Computed values

LDA run on AuCuInSn [P3m1] (remark: doubtful: it includes the strain energy of another functional's geometry) finished: mixing energy relative to AuCuSn2 and AuCuIn2 in the P-3m1 structure = -14.49 meV atom⁻¹